Calculated properties

crystal  symmetry  case  theory  net magnetic moment [μB/atom]  lab value
monoclinic BeCuF₄  P2₁/c  -  AM05+SOC  0.17  -
BaSm2O3  P-3m1  on the lattice of BaLa2O3  r2SCAN  1.92  -
rhombohedral LaFeO3  R-3c  -2.4% biaxial strain in the (0001) plane  PBEsol  0.53  unstrained LaFeO3 (orthorhombic perovskite, Pnma): saturation moment per atom 0.0088 μB (single crystal, in a saturating field, weak ferromagnetic moment of canted antiferromagnet)
rhombohedral Gd₂N  R3̄m  -  HSE06  5.08  -